DFT results

crystal & space group & case & theory & cleavage energy [J/m²] \\
\hline
VSiTe & P4/nmm, #129 & 2D slab, 1-layer slab & rVV10 & 0.52 \\
Zr$_{2}$TiS$_{3}$Se$_{3}$ & Cm, #8 & 2D slab, 2 monolayers & rVV10 & 0.40 \\
ZrSe2 & P63mc & sheet, 2 layers & PET-OMAD-S+D3(BJ) (machine-learned potential) & 0.74 \\
BiTe$_{2}$ & C2/m, #12 & 2D slab, 2 monolayers & rVV10 & 0.52 \\